Computed values

## Sc2C (space group P-3m1)
r2SCAN results
formation energy from the elements: -0.55 eV/atom

## LaMg2Bi2 (space group P-3m1)
r2SCAN results
hyperbolic bandwidth: 0.46 eV
CIELAB chroma: 2
CIE 1976 lightness (L*): 71
color coordinate a*: 0.00
b* value: 2
plasma energy (minimum over polarisation directions): 1.13 eV

## Na$_3$AlAs$_2$ (space group Ibam, #72)
r2SCAN results
computed min. direct gap: 1.63 eV

## YGaTeO6 (space group P-31c)
r2SCAN results
average volume per atom: 12.2 Å3/atom